Computed values

At the r2SCAN with a full core hole level, an O atom (of a hydroxyl; neighbours Zn at 2.01 Å (which has 4 O), Zn at 2.02 Å (4 O), Zn at 2.04 Å (4 O); H at 0.979 Å; 0.98 Å from the defect) at interstitial H (charge +1; as a hydroxyl; nearest metals Zn at 2.5 Å, Zn at 2.5 Å, In at 2.7 Å, Zn at 2.7 Å and In at 3.0 Å) in amorphous In-Ga-Zn oxide (In:Ga:Zn = 2:1:3) (remark: such values missed their lab check; a learned potential made the glass) shows an O K-edge NEXAFS onset shift referenced to the same atom without the defect of 2.54 eV and a change in oxygen K-edge X-ray absorption centroid energy from that of the same atom without the defect of 0.99 eV.
At the r2SCAN with half a core hole level, a hydroxyl's O at interstitial H (charge +1) in amorphous InGaZnO_x (In/Ga/Zn molar ratio 1/4/1) (remark: such values missed their lab check; a learned potential made the glass; some sites include a lasting rearrangement of the glass) shows an O K-edge onset shift relative to the same atom without the defect, averaged over the 6 sites bonded to 1 In and 1 Ga of 2.17 eV, an O K-edge onset shift relative to the same atom without the defect, averaged over the 3 sites bonded to 1 In and 2 Ga of 1.84 eV, a site-matched ΔE_0 of the O K edge onset relative to the pristine host, averaged over 4 sites bonded to 1 In, 1 Ga and 1 Zn of 2.10 eV, an average shift in the center of gravity of the O K-edge absorption spectrum relative to the same atom without the defect (32 sites) of 1.30 eV, an O K-edge absorption centroid shift relative to the same atom without the defect, minimum over 32 sites of 0.77 eV and a defect-induced shift of the O K-edge XAS centroid for the same atom (highest of 32 sites) of 1.99 eV.
At the r2SCAN with half a core hole level, an O atom (of a hydroxyl; neighbours Zn at 2.01 Å (which has 4 O), In at 2.10 Å (5 O), In at 2.54 Å (6 O); H at 0.997 Å; 1.0 Å from the defect) at interstitial H (charge +1; as a hydroxyl; nearest metals Zn at 2.3 Å, Zn at 2.5 Å, In at 2.8 Å, In at 2.8 Å and In at 3.0 Å) in indium zinc oxide (amorphous, 1 In per 3 Zn) (remark: such values missed their lab check; a learned potential made the glass; includes a lasting rearrangement of the glass) shows an O K-edge NEXAFS onset shift referenced to the same atom without the defect of 1.53 eV and a change in oxygen K-edge X-ray absorption centroid energy from that of the same atom without the defect of 1.65 eV.
According to r2SCAN with half a core hole, an O atom (of a hydroxyl; neighbours Zn at 1.94 Å (which has 4 O), Zn at 1.99 Å (5 O), Zn at 2.07 Å (5 O); H at 0.991 Å; 0.99 Å from the defect) at interstitial H (charge +1; as a hydroxyl; nearest metals Zn at 2.3 Å, Zn at 2.4 Å, Zn at 2.5 Å, Ga at 2.8 Å and Zn at 2.8 Å) in amorphous In-Ga-Zn oxide (In:Ga:Zn = 1:3:6) (remark: such values missed their lab check; a learned potential made the glass) has an O K-edge NEXAFS onset shift referenced to the same atom without the defect of 2.45 eV and a change in oxygen K-edge X-ray absorption centroid energy from that of the same atom without the defect of 1.58 eV.
At the r2SCAN with a full core hole level, an O atom (of a hydroxyl; neighbours Ga at 1.85 Å (which has 4 O), Zn at 1.97 Å (4 O); H at 0.971 Å; 0.97 Å from the defect) at interstitial H (charge +1; as a hydroxyl; nearest metals Ga at 2.4 Å, Zn at 2.6 Å, Ga at 2.7 Å, Zn at 2.9 Å and Ga at 3.1 Å) in gallium zinc oxide (amorphous, 1 Ga per 1 Zn) (remark: such values missed their lab check; a learned potential made the glass) shows an O K-edge NEXAFS onset shift referenced to the same atom without the defect of 2.02 eV and a change in oxygen K-edge X-ray absorption centroid energy from that of the same atom without the defect of 0.71 eV.
According to r2SCAN with a full core hole, a hydroxyl's O at interstitial H (charge +1) in gallium zinc oxide (amorphous, 2 Ga per 1 Zn) (remark: such values missed their lab check; a learned potential made the glass; some sites include a lasting rearrangement of the glass) has an O K-edge XAS onset shift versus the same atom in the defect-free cell, averaged over 12 sites with 2 Ga neighbours of 1.58 eV, an O K-edge onset shift relative to the same atom without the defect, averaged over the 10 sites bonded to 1 Ga and 1 Zn of 1.53 eV, an O K-edge onset shift relative to the same atom without the defect, averaged over the 8 sites bonded to 1 Ga and 2 Zn of 2.05 eV, an average shift in the center of gravity of the O K-edge absorption spectrum relative to the same atom without the defect (32 sites) of 0.87 eV, an O K-edge absorption centroid shift relative to the same atom without the defect, minimum over 32 sites of 0.37 eV and a defect-induced shift of the O K-edge XAS centroid for the same atom (highest of 32 sites) of 1.33 eV.
At the LAK with a full core hole on r2SCAN geometries level, an O atom (neighbours Zn at 1.88 Å (which has 4 O), Zn at 1.93 Å (4 O), In at 2.07 Å (5 O); 3.32 Å from the defect) at an O vacancy (charge 0; the missing O was bonded to 3 In; nearest metals In at 1.8 Å, In at 1.9 Å, In at 2.3 Å, Zn at 3.1 Å and Zn at 3.2 Å) in indium zinc oxide (amorphous, 1 In per 5 Zn) (remark: such values missed their lab check; a learned potential made the glass) shows an O K-edge NEXAFS onset shift referenced to the same atom without the defect of -0.54 eV and a change in oxygen K-edge X-ray absorption centroid energy from that of the same atom without the defect of 0.15 eV.
At the r2SCAN with half a core hole level, an O atom (of a hydroxyl; neighbours In at 2.21 Å (which has 6 O), In at 2.22 Å (6 O), Ga at 2.23 Å (5 O); H at 0.965 Å; 0.96 Å from the defect) at interstitial H (charge +1; as a hydroxyl; nearest metals Ga at 2.6 Å, In at 2.7 Å, In at 2.7 Å, Ga at 3.0 Å and Zn at 3.4 Å) in a-InGaZnO4 (remark: such values missed their lab check; a learned potential made the glass; includes a lasting rearrangement of the glass) shows an O K-edge NEXAFS onset shift referenced to the same atom without the defect of 2.25 eV and a change in oxygen K-edge X-ray absorption centroid energy from that of the same atom without the defect of 1.43 eV.